Computed values

Within HSE06//r2SCAN+rVV10, the removal of one surface atom as ZnF2(g) on surface of amorphous InGaZnO4, initially clean, on which O atoms at an areal density of 3.4 nm⁻² have each been replaced with 2 F (1.16 nm² slab cell) (remark: not checked against measurements; a rebuilt layer, which a real surface needn't reach; an upper bound; one patch of a glass that a learned potential made) is found to have a removal energy (at the easiest site found, with any ligands taken from the surface) of 3.29 eV.